DFT results

Calculations on Zn3CdTa2N6 (C2, No. 5) with GGA-PBEsol yield a transverse speed of sound in a polycrystal of 2.111 km/s and an elastic Debye temperature of 309.3 K.